First-principles data

RPBE//rev-vdW-DF2 run on reaction IrCp(CO)2* + O* → IrCp(CO)* + CO2* on Ir(211) precovered with 7.7 O per nm², 1.82 nm² cell (remark: an adsorbed state may be short-lived; the barrier may be too low, as DFT didn't follow the whole path; DFT didn't follow the whole path) finished: activation energy relative to the separately adsorbed reactants = 2.08 eV